According to r²SCAN ΔSCF on r²SCAN+rVV10 geometries, a surface Ti atom (bonded to 5 O and H; 0.8 Å below the adsorbate-free surface's top heavy atom) beside intact adsorbed SiH3(NiPr2) on bare anatase TiO2(101) (coverage 0.86 per nm²) (remark: its lab check passed, but had no case like this; less sure, as electrons probably drifted into a level that the hole pulls down; less sure for a transition metal in a compound) has a ΔBE(Ti 2p3/2) vs. the substrate peak of -0.21 eV and a final-state component of the Ti 2p3/2 CLS (referenced to the substrate line) of 0.11 eV.

At the RPBE ΔSCF on r²SCAN+rVV10 geometries level, a surface Ti atom (bonded to 5 N, and to N of the adsorbate; 0.1 Å below the adsorbate-free surface's top heavy atom) beside intact adsorbed MeNH2 on clean TiN(100) slab (coverage = 0.86/nm2) (remark: its lab check passed, but had no case like this) shows a ΔBE(Ti 2p3/2) vs. the substrate peak of 0.11 eV.